Compound, Case, Theory, Result
second intermediate in the aqueous cleavage of the Si-Si bond of Si(OH)3-SiH2F (a cluster model of silicon) by water, "3 further explicit waters, in pure water, associative path; at this point: with the bond broken and a new group on the center", ωB97M-V/SMD//B3LYP-D4, IAO partial charge of the central Si 1.95 e; leaving Si atom charge (IAO) 0.28 e
third transition structure on the aqueous F⁻ pathway for Si-Ge bond breaking in Si(GeH3)(OH)2-GeH3 as a cluster model of SiGe, "6 further explicit waters, etchant at 1 mol/L, associative path; at this point: H transfer", ωB97M-V/SMD//B3LYP-D4, IAO partial charge of the central Si 1.59 e; leaving Ge atom charge (IAO) -0.15 e